First-principles data

r²SCAN+rVV10 run on CuC₄N₂H₄Cl₂, C_{N}⁰ in a sheet, 26-atom simulation cell, with respect to the elemental phases finished: formation energy = 1.06 eV
r²SCAN+rVV10 run on Zr2Si2TeSe (space group P4mm) finished: calculated band gap = 0.00 eV
PET-OMAD-S (machine-learned potential) run on Ba₄SbBr₅(110) slab (space group C2/m), 9.5 Å slab finished: surface energy = 0.23 J/m²
HSE06 run on NbCu₂Zn₃(110) slab (space group P4/mmm), 8.0 Å slab finished: work function = 4.27 eV
MS0 run on MgScPt (space group P31m), Pd_{Pt} (next to 6 Mg and 3 Sc), 1 out of 18 finished: density of states within about 0.4 eV of the Fermi level = 0.705 states/eV per atom
LDA run on Cd₉Al₂Zn₁₃O₂₄ (space group P31m), middle impurity pair finished: largest spin moment on one atom = 0.000 μB
r2SCAN run on ScZr2Bi (space group Cmcm), (001) surface, 6.4 Å film finished: mean distance to the nearest neighbour = 2.996 Å, distance between the film's outermost nuclei = 4.479 Å, shortest distance between two atoms = 2.937 Å
PBEsol+D3 run on BSe (boron monoselenide), two-dimensional structure finished: electron affinity = 2.90 eV
GFN1-xTB (tight binding) run on Ge₅Si₉C₂ (space group Pmm2), V_{Si}⁰ (site 6 of 6), 32-atom host supercell finished: density of states within about 0.4 eV of the Fermi level = 0.393 states/eV per atom
r2SCAN run on Ti₂NbIn(001) slab (space group Cmcm), 7.1 Å slab finished: work function = 4.31 eV
HSE06 run on Mg2Rh2Zn (space group P4/mbm) (remark: doubtful: it includes the strain energy of another functional's geometry) finished: formation energy = -0.55 eV per atom
r2SCAN run on YScCu2 (space group P4/mmm), (110) surface, 4.7 Å film finished: mean distance to the nearest neighbour = 2.600 Å, distance between the film's outermost nuclei = 2.628 Å, shortest distance between two atoms = 2.536 Å
EV93 run on Au₂Al₂STe₃ (space group P1) finished: hole mass (harmonic mean over directions) = 1.019 m_e
HSE06 run on CaNiSi₃(100) slab (space group I4mm), 8.1 Å slab finished: density of states within about 0.2 eV of the Fermi level = 0.286 states/eV per atom
WC run on La8Rh5Co (space group I-4), Mn substituting for Rh (site 1 of 2), 1 in 10 (remark: doubtful: it includes the strain energy of another functional's geometry) finished: substitution energy = 3.01 eV
LDA (VWN) run on V₃Ru(001) slab (space group Cmcm), 10.4 Å slab (remark: doubtful: it includes the strain energy of another functional's geometry) finished: surface energy = 3.26 J/m²